Calculations on polar orthorhombic ZrO₂ (No. 29) with 3.12% of the anions replaced by N and 1.56% of the O sites vacant to balance charge (biaxially strained (+2%) (111) film, Zr₃₂O₆₁N₂ cell, single-domain reversal with O anions crossing the cation planes, through the Pbcm structure) with r²SCAN (remark: the same calculation in r2SCAN+rVV10 missed its lab check; real films switch at far lower fields) yield a forward intrinsic coercive field (maximum-slope estimate from the switching path) of 16.1 MV/cm and a homogeneous-switching coercive field from the path's steepest slope, backward of 14.9 MV/cm.

Calculations on polar orthorhombic (Pca21) ZrO₂ with Y on 6.25% of the cation sites and Mo on 3.12% of the cation sites (stress-free cell, one SQS of composition Zr₂₉Y₂MoO₆₄, uniform +P to -P reversal, polar ↔ spacer layers) with r²SCAN (remark: the same calculation in r2SCAN+rVV10 missed its lab check; real films switch at far lower fields) yield a forward intrinsic coercive field (maximum-slope estimate from the switching path) of 6.9 MV/cm and a homogeneous-switching coercive field from the path's steepest slope, backward of 7.1 MV/cm.

Calculations on wurtzite GaN containing 33.3 at.% lutetium relative to total cations (uniform switching path through layered-hexagonal, (0001) film, ε_biax = 0%, one quasirandom Ga₃₂Lu₁₆N₄₈ cell) with r²SCAN (remark: the same calculation in r2SCAN+rVV10 missed its lab check; real films switch at far lower fields) yield a forward intrinsic coercive field (maximum-slope estimate from the switching path) of 28.2 MV/cm and a homogeneous-switching coercive field from the path's steepest slope, backward of 28.4 MV/cm.

Calculations on wurtzite AlN with 8.33% of the anions replaced by As (free of stress, Al₄₈N₄₄As₄ per cell, coherent 180° polarization switching through the hexagonal layered form) with DFT-LDA (remark: the same calculation in r2SCAN+rVV10 missed its lab check; real films switch at far lower fields) yield a forward intrinsic coercive field (maximum-slope estimate from the switching path) of 59.3 MV/cm and a homogeneous-switching coercive field from the path's steepest slope, backward of 59.3 MV/cm.

With DFT-LDA, we obtain for polar orthorhombic HfO₂ doped with 3.12% Sr (cation-site basis) with both compensating (1.56%) and uncompensated (3.12%) vacancies on the O sites (stress-free, one Hf₃₁SrO₆₁ SQS, homogeneous ferroelectric reversal along the tetragonal-mediated path) (remark: the same calculation in r2SCAN+rVV10 missed its lab check; real films switch at far lower fields) a forward intrinsic coercive field (maximum-slope estimate from the switching path) of 13.9 MV/cm and a homogeneous-switching coercive field from the path's steepest slope, backward of 8.8 MV/cm.

Calculations on Sc-doped polar orthorhombic Hf₀.₅Zr₀.₅O₂ (Pca2₁) with Sc on 12.5% of cation sites and charge-compensating vacancies on 3.12% of O sites ((001) film, -2% biaxial strain, Hf₁₄Zr₁₄Sc₄O₆₂ SQS cell, homogeneous polarization switching via the tetragonal phase) with r²SCAN (remark: the same calculation in r2SCAN+rVV10 missed its lab check; the polar phase is strongly distorted; real films switch at far lower fields) yield a forward intrinsic coercive field (maximum-slope estimate from the switching path) of 7.2 MV/cm and a homogeneous-switching coercive field from the path's steepest slope, backward of 5.9 MV/cm.

Calculations on polar orthorhombic (Pca21) HfO₂ with La on 6.25% of the cation sites and Ta on 6.25% of the cation sites (uniform switching with polar-spacer interchange, (001) film, ε_biax = 0%, one quasirandom Hf₂₈La₂Ta₂O₆₄ cell) with DFT-LDA (remark: the same calculation in r2SCAN+rVV10 missed its lab check; real films switch at far lower fields) yield a forward intrinsic coercive field (maximum-slope estimate from the switching path) of 12.8 MV/cm and a homogeneous-switching coercive field from the path's steepest slope, backward of 12.8 MV/cm.

Calculations on Er-doped polar orthorhombic HfO₂ (Pca2₁) with Er on 6.25% of cation sites and charge-compensating vacancies on 1.56% of O sites ((111) film, 0% biaxial strain, Hf₃₀Er₂O₆₃ SQS cell, homogeneous polarization switching via Pbcm with O crossing the cation planes) with r²SCAN (remark: the same calculation in r2SCAN+rVV10 missed its lab check; real films switch at far lower fields) yield a forward intrinsic coercive field (maximum-slope estimate from the switching path) of 19.7 MV/cm and a homogeneous-switching coercive field from the path's steepest slope, backward of 19.2 MV/cm.

Calculations on Er-doped polar orthorhombic ZrO₂ (Pca2₁) with Er on 6.25% of cation sites and charge-compensating vacancies on 1.56% of O sites (uniform switching with polar-spacer interchange, (111) film, ε_biax = +2%, one quasirandom Zr₃₀Er₂O₆₃ cell) with r2SCAN+rVV10 (remark: this method missed its lab check; real films switch at far lower fields) yield a forward intrinsic coercive field (maximum-slope estimate from the switching path) of 5.0 MV/cm and a homogeneous-switching coercive field from the path's steepest slope, backward of 3.2 MV/cm.

With DFT-LDA, we obtain for wurtzite AlN with In on 8.33% of the cation sites and Gd on 8.33% of the cation sites (stress-free, one quasi-random Al40In4Gd4N48 cell, uniform polarization reversal through the layered hexagonal structure) (remark: the same calculation in r2SCAN+rVV10 missed its lab check; real films switch at far lower fields) a forward intrinsic coercive field (maximum-slope estimate from the switching path) of 28.9 MV/cm and a homogeneous-switching coercive field from the path's steepest slope, backward of 28.5 MV/cm.

Calculations on Li and Ga co-doped wurtzite ZnO (16.7% and 16.7% of cation sites, respectively) (cell relaxed to zero stress, single Zn₃₂Li₈Ga₈O₄₈ SQS, all units switched together via the layered hexagonal phase) with r²SCAN (remark: the same calculation in r2SCAN+rVV10 missed its lab check; real films switch at far lower fields) yield a forward intrinsic coercive field (maximum-slope estimate from the switching path) of 14.8 MV/cm and a homogeneous-switching coercive field from the path's steepest slope, backward of 15.2 MV/cm.

With r²SCAN, we obtain for non-centrosymmetric orthorhombic Pca21 HfO₂ with S on 6.25% of the anion positions (stress-free Hf₃₂O₆₀S₄ supercell, uniform ferroelectric switching through the tetragonal phase) (remark: the same calculation in r2SCAN+rVV10 missed its lab check; the tetragonal structure is distorted; real films switch at far lower fields) a forward intrinsic coercive field (maximum-slope estimate from the switching path) of 17.1 MV/cm and a homogeneous-switching coercive field from the path's steepest slope, backward of 17.2 MV/cm.

Calculations on polar orthorhombic (Pca21) HfO₂ with Y on 6.25% of the cation sites and Ta on 6.25% of the cation sites ((001) film, +2% biaxial strain, Hf₂₈Y₂Ta₂O₆₄ SQS cell, homogeneous polarization switching via Pbcm with O crossing the cation planes) with r2SCAN+rVV10 (remark: this method missed its lab check; real films switch at far lower fields) yield a forward intrinsic coercive field (maximum-slope estimate from the switching path) of 16.6 MV/cm and a homogeneous-switching coercive field from the path's steepest slope, backward of 16.8 MV/cm.

With r²SCAN, we obtain for polar orthorhombic (Pca21) ZrO2 with Ge on 3.12% of the cation sites and Ti on 3.12% of the cation sites (stress-free, one quasi-random Zr30GeTiO64 cell, uniform polarization reversal with oxygen crossing the cation planes, through Pbcm) (remark: the same calculation in r2SCAN+rVV10 missed its lab check; real films switch at far lower fields) a forward intrinsic coercive field (maximum-slope estimate from the switching path) of 15.5 MV/cm and a homogeneous-switching coercive field from the path's steepest slope, backward of 15.6 MV/cm.

Calculations on Sr-doped polar orthorhombic Hf₀.₅Zr₀.₅O₂ (Pca2₁) with Sr on 3.12% of cation sites and charge-compensating vacancies on 1.56% of O sites ((001) film, +1% biaxial strain, Zr₁₆Hf₁₅SrO₆₃ SQS cell, homogeneous polarization switching via the tetragonal phase) with DFT-LDA (remark: the same calculation in r2SCAN+rVV10 missed its lab check; real films switch at far lower fields) yield a forward intrinsic coercive field (maximum-slope estimate from the switching path) of 10.9 MV/cm and a homogeneous-switching coercive field from the path's steepest slope, backward of 7.9 MV/cm.